Formula	System	Functional	Remark	ΔE‡ relative to the adsorbed reactants [eV]	TS energy relative to isolated reactants [eV]	Back-reaction barrier [eV]
a-SiO2 (4.1 OH/nm²)	etch step (*O)2SiF2 + FNO(g) → (*O)SiF3 + *ONO (FNO breaking the Si-O back bond; once the site has reacted with 1 HF), cleavage of the 1.61 Å bond of the Si initially coordinated by F at 1.57 and 1.58 Å and O at 1.60 and 1.61 Å, cell area 1.45 nm²	HSE06-D3(BJ)//r²SCAN+rVV10 with a CCSD(T) cluster correction	r2SCAN+rVV10 missed its lab check on barriers; a lower path may exist; one patch of a glass that a learned potential made; one site of one small amorphous model; the surface is metastable, as it has a lower form	0.52	0.07	0.49
Si(100)-(2×1):H with one H per dimer atom	etch step (*O)(*Si)(*SiH)SiF + HF(g) → (*Si)(*SiH)SiF2···*OH (HF adding across the Si-O back bond; O inserted in one of its back bonds), A_cell = 1.18 nm²	rev-vdW-DF2//r²SCAN+rVV10	r2SCAN+rVV10 missed its lab check on barriers	1.05	0.66	0.32